BaMgS3Sr [Pnma, orthorhombic] (T = 300 K) was studied in r2SCAN+rVV10, where its a-axis lattice thermal conductivity of a single 100 nm grain equals 1.4 W/mK, its single-grain lattice thermal conductivity κl (b axis, 100 nm grain) equals 2.4 W/mK and its intragranular κ_lat along the c axis (grain size 100 nm) equals 1.1 W/mK.
Within r2SCAN meta-GGA, FOY [Pnma, orthorhombic] is found to have a highest LO frequency of the IR-active modes of 635 1/cm.